Formula	System	Functional	Result
the intermediate in the aqueous cleavage of the Si-H bond of Si(SiH3)3-H (a cluster model of silicon) by HF2⁻	2 further explicit waters, etchant at 1 mol/L, associative path; at this point: adduct	ωB97M-V/SMD//B3LYP-D4	Si–H(leaving group) Wiberg bond index 0.90; IAO net charge q(Si) of the central atom 0.35 e; leaving H atom charge (IAO) -0.15 e; Si-F Wiberg bond order (new bond) 0.26
first transition state in the aqueous cleavage of the Si-H bond of SiH2(GeH3)-H (a cluster model of SiGe) by water (helped by NH3)	3 further explicit waters, etchant at 1 mol/L, associative path; at this point: Si-O forms and H transfer	ωB97M-V/SMD//B3LYP-D4	Si–H(leaving group) Wiberg bond index 0.94; IAO net charge q(Si) of the central atom 0.49 e; leaving H atom charge (IAO) -0.16 e; WBI of the forming Si–O bond 0.18
first transition state in the aqueous oxidation of the Si-H bond of Si(OSiH3)(SiH3)2-H (a cluster model of silicon's native oxide) by H2O2 with HCl	3 further explicit waters, etchant at 1 mol/L, its parts already together, multistep oxidation; at this point: Si-O forms and 2 H transfers	ωB97M-V/SMD//B3LYP-D4	Si–H(leaving group) Wiberg bond index 0.87; IAO net charge q(Si) of the central atom 0.71 e; leaving H atom charge (IAO) -0.18 e; WBI of the forming Si–O bond 0.37